Simulation summary

Within PBEsol with ACBN0's U's, orthorhombic ZnSnN$_{2}$ (Pna2$_{1}$) is found to have an average ACBN0 Hubbard U on the p orbitals of the most electronegative anion of 5.1 eV.
Mn$_{4}$OF$_{6}$ (P4$_{2}$/nmc) was studied in PBEsol with ACBN0's U's, where its average ACBN0 Hubbard U on the p orbitals of the most electronegative anion equals 10.40 eV.
Ca$_{3}$VN$_{3}$ (Cmcm) was studied in PBEsol with ACBN0's U's, where its average ACBN0 Hubbard U on the p orbitals of the most electronegative anion equals 6.0 eV.